First-principles data

triclinic Al<sub>2</sub>ZrO<sub>5</sub> [P-1] / AFQMC on cohesion (with the RPA's size correction) / AFQMC cohesive energy 6.81 eV/atom / correlation fraction of the cohesive energy (E<sub>coh</sub>^corr/E<sub>coh</sub>) 29 %
tetragonal ordered Cd<sub>0.5</sub>Zn<sub>0.5</sub>Te [P-4m2] / AFQMC on cohesion (with the RPA's size correction) / AFQMC cohesive energy 2.35 eV/atom / correlation fraction of the cohesive energy (E<sub>coh</sub>^corr/E<sub>coh</sub>) 44 %
rhombohedral MgBe<sub>6</sub>C<sub>2</sub>N<sub>2</sub> [R3m] / AFQMC on cohesion (with the RPA's size correction) / AFQMC cohesive energy 4.86 eV/atom / correlation fraction of the cohesive energy (E<sub>coh</sub>^corr/E<sub>coh</sub>) 29 %
zincblende BeS [F-43m] / AFQMC on cohesion (with the RPA's size correction) / AFQMC cohesive energy 4.58 eV/atom / correlation fraction of the cohesive energy (E<sub>coh</sub>^corr/E<sub>coh</sub>) 27 % [expt.: cohesive energy 824 kJ/mol (heats of formation)]
SrGa2As2O7 [R32] / AFQMC on cohesion (with the RPA's size correction) / AFQMC cohesive energy 4.77 eV/atom / correlation fraction of the cohesive energy (E<sub>coh</sub>^corr/E<sub>coh</sub>) 42 %
cubic LiScRhSb [F-43m] / AFQMC on cohesion (with the RPA's size correction) / AFQMC cohesive energy 4.51 eV/atom / correlation fraction of the cohesive energy (E<sub>coh</sub>^corr/E<sub>coh</sub>) 70 %
rhombohedral BeMoN<sub>2</sub> [R3m] / AFQMC on cohesion (with the RPA's size correction) / AFQMC cohesive energy 5.85 eV/atom / correlation fraction of the cohesive energy (E<sub>coh</sub>^corr/E<sub>coh</sub>) 61 %
tetragonal Be<sub>2</sub>O(CN<sub>2</sub>) [P-4m2] / AFQMC on cohesion (with the RPA's size correction) / AFQMC cohesive energy 5.80 eV/atom / correlation fraction of the cohesive energy (E<sub>coh</sub>^corr/E<sub>coh</sub>) 32 %
Ag2BeSiO4 [I-4] / AFQMC on cohesion (with the RPA's size correction) / AFQMC cohesive energy 5.10 eV/atom / correlation fraction of the cohesive energy (E<sub>coh</sub>^corr/E<sub>coh</sub>) 35 %
rhombohedral LiBe<sub>2</sub>AlO<sub>4</sub> [R-3m] / AFQMC on cohesion (with the RPA's size correction) / AFQMC cohesive energy 5.92 eV/atom / correlation fraction of the cohesive energy (E<sub>coh</sub>^corr/E<sub>coh</sub>) 27 %
magnesite (MgCO<sub>3</sub>) / AFQMC on cohesion (with the RPA's size correction) / AFQMC cohesive energy 5.71 eV/atom / correlation fraction of the cohesive energy (E<sub>coh</sub>^corr/E<sub>coh</sub>) 33 % [expt.: cohesive energy 2707.7 kJ/mol (298.15 K, atomisation enthalpy at 298 K)]
alpha-cristobalite GeO<sub>2</sub> [P4<sub>1</sub>2<sub>1</sub>2] / AFQMC on cohesion (with the RPA's size correction) / AFQMC cohesive energy 4.97 eV/atom / correlation fraction of the cohesive energy (E<sub>coh</sub>^corr/E<sub>coh</sub>) 40 % [expt.: GeO2 (rutile, P42/mnm): cohesive energy 340.9 kcal/mol]
rhombohedral MgSi(BO<sub>3</sub>)<sub>2</sub> [R-3] / AFQMC on cohesion (with the RPA's size correction) / AFQMC cohesive energy 6.33 eV/atom / correlation fraction of the cohesive energy (E<sub>coh</sub>^corr/E<sub>coh</sub>) 29 %
TlCd2AuS4 [I4/m] / AFQMC on cohesion (with the RPA's size correction) / AFQMC cohesive energy 2.92 eV/atom / correlation fraction of the cohesive energy (E<sub>coh</sub>^corr/E<sub>coh</sub>) 55 %
tetragonal Li<sub>2</sub>B<sub>3</sub>O<sub>4</sub>N [I-4m2] / AFQMC on cohesion (with the RPA's size correction) / AFQMC cohesive energy 5.93 eV/atom / correlation fraction of the cohesive energy (E<sub>coh</sub>^corr/E<sub>coh</sub>) 29 %
half-Heusler LiMgP [F-43m] / AFQMC on cohesion (with the RPA's size correction) / AFQMC cohesive energy 3.15 eV/atom / correlation fraction of the cohesive energy (E<sub>coh</sub>^corr/E<sub>coh</sub>) 38 %
K4HgP2 [R-3m] / AFQMC on cohesion (with the RPA's size correction) / AFQMC cohesive energy 2.02 eV/atom / correlation fraction of the cohesive energy (E<sub>coh</sub>^corr/E<sub>coh</sub>) 56 %
tetragonal AgCu<sub>2</sub>AsS<sub>4</sub> [I-42m] / AFQMC on cohesion (with the RPA's size correction) / AFQMC cohesive energy 3.42 eV/atom / correlation fraction of the cohesive energy (E<sub>coh</sub>^corr/E<sub>coh</sub>) 58 %
cubic RaZrO<sub>3</sub> [Pm-3m] / AFQMC on cohesion (with the RPA's size correction) / AFQMC cohesive energy 6.73 eV/atom / correlation fraction of the cohesive energy (E<sub>coh</sub>^corr/E<sub>coh</sub>) 34 %
trigonal AlGeO<sub>3</sub> [P-31m] / AFQMC on cohesion (with the RPA's size correction) / AFQMC cohesive energy 5.69 eV/atom / correlation fraction of the cohesive energy (E<sub>coh</sub>^corr/E<sub>coh</sub>) 35 %
P2ON2F2 [Fdd2] / AFQMC on cohesion (with the RPA's size correction) / AFQMC cohesive energy 4.59 eV/atom / correlation fraction of the cohesive energy (E<sub>coh</sub>^corr/E<sub>coh</sub>) 43 %
tetragonal In<sub>2</sub>TeS<sub>4</sub> [I4/m] / AFQMC on cohesion (with the RPA's size correction) / AFQMC cohesive energy 3.30 eV/atom / correlation fraction of the cohesive energy (E<sub>coh</sub>^corr/E<sub>coh</sub>) 53 %
rhombohedral MgTi(BO<sub>3</sub>)<sub>2</sub> [R-3] / AFQMC on cohesion (with the RPA's size correction) / AFQMC cohesive energy 6.40 eV/atom / correlation fraction of the cohesive energy (E<sub>coh</sub>^corr/E<sub>coh</sub>) 31 %
rhombohedral CsInO<sub>2</sub> [R-3m] / AFQMC on cohesion (with the RPA's size correction) / AFQMC cohesive energy 3.88 eV/atom / correlation fraction of the cohesive energy (E<sub>coh</sub>^corr/E<sub>coh</sub>) 52 %
tetragonal KBe<sub>4</sub>P<sub>3</sub> [P4/mmm] / AFQMC on cohesion (with the RPA's size correction) / AFQMC cohesive energy 3.66 eV/atom / correlation fraction of the cohesive energy (E<sub>coh</sub>^corr/E<sub>coh</sub>) 37 %
rhombohedral Tl<sub>2</sub>SrAs<sub>2</sub>O<sub>7</sub> [R-3m] / AFQMC on cohesion (with the RPA's size correction) / AFQMC cohesive energy 4.29 eV/atom / correlation fraction of the cohesive energy (E<sub>coh</sub>^corr/E<sub>coh</sub>) 48 %
hexagonal MoSi<sub>2</sub> / AFQMC on cohesion (with the RPA's size correction) / AFQMC cohesive energy 5.93 eV/atom / correlation fraction of the cohesive energy (E<sub>coh</sub>^corr/E<sub>coh</sub>) 72 %
LiCaCuS2 [P3m1] / AFQMC on cohesion (with the RPA's size correction) / AFQMC cohesive energy 4.08 eV/atom / correlation fraction of the cohesive energy (E<sub>coh</sub>^corr/E<sub>coh</sub>) 34 %
monoclinic ZrNbO<sub>3</sub>N [P2<sub>1</sub>] / AFQMC on cohesion (with the RPA's size correction) / AFQMC cohesive energy 7.20 eV/atom / correlation fraction of the cohesive energy (E<sub>coh</sub>^corr/E<sub>coh</sub>) 40 %
tetragonal CuAl<sub>3</sub>As<sub>2</sub>Se<sub>2</sub> [P-4m2] / AFQMC on cohesion (with the RPA's size correction) / AFQMC cohesive energy 3.90 eV/atom / correlation fraction of the cohesive energy (E<sub>coh</sub>^corr/E<sub>coh</sub>) 40 %
tetragonal TlAg<sub>2</sub>AsS<sub>4</sub> [I-42m] / AFQMC on cohesion (with the RPA's size correction) / AFQMC cohesive energy 3.15 eV/atom / correlation fraction of the cohesive energy (E<sub>coh</sub>^corr/E<sub>coh</sub>) 55 %
tetragonal ZrSn<sub>2</sub>O<sub>4</sub> [I4/mmm] / AFQMC on cohesion (with the RPA's size correction) / AFQMC cohesive energy 5.74 eV/atom / correlation fraction of the cohesive energy (E<sub>coh</sub>^corr/E<sub>coh</sub>) 40 %